Calculated properties

* monoclinic Co(BC<sub>4</sub>N<sub>4</sub>)<sub>2</sub>·2H<sub>2</sub>O (C2): r2SCAN+rVV10 magnetic moment per atom 0.1 μB per atom
* monoclinic Sc<sub>3</sub>ZrRh (C2/m): r2SCAN magnetic moment per atom 0.1 μB per atom